According to HSE12, Co2PtAl3 (P4/mmm) has a V/N of 12.1 Å^3/atom.

At the PBEsol level, intermetallic Ni2RhAl4 (R-3m) shows a V/N of 13.4 Å^3/atom.

According to HISS, intermetallic Ni5Sn (R32) (spin polarisation off) has a mean density of states in a window of roughly ±0.4 eV centred on EF of 0.663 states/eV per atom and an energy with respect to the ferromagnetically initialized state of 390.5 meV per Ni atom.

When Mg2GeO4 (spinel, Fd-3m) is measured, the refractive index is 1.768 (at 589 nm). At the r2SCAN level, Mg2GeO4 (I4/mmm) shows an E_onset (α = 10 μm⁻¹) of 5.490 eV, a R at 589 nm of 8.499 %, a real refractive index (589 nm) of 1.823, an extinction coefficient κ (λ = 589 nm) of 0.000, a real refractive index (193 nm) of 2.089 and an extinction coefficient κ (λ = 193 nm) of 0.282.

According to PBEsol, BaMg2Si2O7 (C2/c) (uniaxial [100] strain of +1%) has an average electron effective mass of 0.42 mₑ.

According to rVV10, FeNb2S6 (Cm) (+1.6% uniaxial strain along [010]) (remark: doubtful) has an average electron effective mass of 0.54 mₑ.

According to vdW-DF-cx, ordered Sn0.5Si0.5As (I-42d) has a mean density of states in a window of roughly ±0.2 eV centred on EF of 0.087 states/eV per atom.

According to WC, Sc3In2Ga2N7 (R3m) (remark: doubtful: it includes the strain energy of another functional's geometry) has a heat of formation of -1.05 eV atom⁻¹.

At the MACE-MPA-0+D3(BJ) (machine-learned potential) level, ordered Sn0.25Si0.75O2 (C2) shows a minimum optical phonon frequency ω_min at the Γ point (imaginary modes negative) of 74.30 cm^-1.

According to AM05, the vanadium ruthenium germanide V5RuGe2 (P-4m2) (-2.4% strain along [100], no Poisson relaxation) has a computed energy band gap of 0.00 eV.

According to TM, intermetallic MgMoIr2 (P4/mmm) has a mean density of states in a window of roughly ±0.2 eV centred on EF of 0.575 states/eV per atom and a mean carrier speed at the Fermi energy of 5.836 10⁵ m/s.

At the GLLB-SC level, Pb2CdS2Se (Imm2) ([001]–[100] shear strain: +0.75%) shows an average electron effective mass of 0.20 mₑ.